Simulation summary

compound; symmetry; functional; result
orthorhombic C6H3Br3O2; No. 19; r²SCAN+rVV10; "average Bader volume of C 9.2 Å3; average Bader volume of H 3.6 Å3; average Bader volume of O 16.2 Å3; average Bader volume of Br 32.9 Å3"
orthorhombic Sc6Co2Au; No. 71; DFT-r2SCAN; "electron occupation of the 3d subshell per scandium atom 1.9; DOS-weighted average of E − EF over occupied Sc 3d states -1.43 eV; electron occupation of the 3d subshell per cobalt atom 8.0; DOS-weighted average of E − EF over occupied Co 3d states -1.85 eV; electron occupation of the 5d subshell per gold atom 9.5; DOS-weighted average of E − EF over occupied Au 5d states -5.16 eV"
orthorhombic MoPt2GeSi2; No. 26; DFT-r2SCAN; "average Bader volume of Mo 14.7 Å3; average Bader volume of Pt 19.1 Å3; average Bader volume of Ge 13.4 Å3; average Bader volume of Si 12.2 Å3"
Y2Al3Sn; Pmm2; DFT-r2SCAN; "imaginary part of the dielectric constant due to interband transitions at 3 eV 15; imaginary part of the dielectric constant due to interband transitions at 5 eV 7.6"
monoclinic Cs3FeO3; No. 14; r²SCAN+U; net magnetic moment μ 0.00 Bohr magnetons per atom
Nd2Zn17; R-3m; DFT-r2SCAN; "wavelength at the reflectance minimum 560 nm; reflectivity at the dip 59 %"
tetragonal Cu2ZnAlTe4; No. 121; r²SCAN+rVV10; "shear modulus G 18.6 GPa; E 50.4 GPa; Poisson coefficient 0.35; ρ_calc 5.68 g cm⁻³; incompressibility K 57.9 GPa; A^U 0.77"
Ca6PtAg5; Cmmm; DFT-r2SCAN; "bare plasma frequency ωpl 5.41 eV; root mean square (RMS) electron velocity on the Fermi surface 6.09 ×10⁵ m/s; electrical resistivity times electron MFP 11.4 ×10⁻¹⁶ Ω m²; min. plasma freq. 5.37 eV; max. plasma freq. 5.47 eV; product of bulk resistivity and mean free path (ρ0λ) along the optimal axis 11.2 ×10⁻¹⁶ Ω m²"
Ag5Au4Sn; C2/m; DFT-r2SCAN; "R(450 nm) 61 %; R(550 nm) 74 %; R(633 nm) 79 %; R(650 nm) 80 %"
triclinic NpAm(PO4)2; No. 2; DFT-r2SCAN; net magnetic moment μ 0.83 Bohr magnetons per atom
orthorhombic Ti2TaMo; No. 71; DFT-r2SCAN; "shear modulus G 67.5 GPa; E 178 GPa; Poisson coefficient 0.32; ρ_calc 9.23 g cm⁻³; incompressibility K 165 GPa; A^U 0.20"
monoclinic Rb4H2IBr; No. 10; r²SCAN+rVV10; "minimum Rb–H interatomic distance 3.06 Å; minimum Rb–Br interatomic distance 3.43 Å; minimum Rb–I interatomic distance 3.52 Å"